Si2CGe [Pmn21], (100) surface, 5.0 Å film by r2SCAN => density of states within about 0.2 eV of the Fermi energy 0.275 states/eV per atom
PdPt$_{5}$Si$_{3}$ [C2], (100) slab, 6.1 Å slab by PBE => surface formation energy 1.30 J m⁻²
As$_{2}$Cl$_{2}$CoP [C2], 2D sheet, 2-layer by LDA => magnetic moment per atom 0.17 μB per atom
WC-type vanadium(III) nitride [P$\bar{6}$m2] by PBEsol => ⟨v$_{F}$⟩ 2.524 10⁵ m/s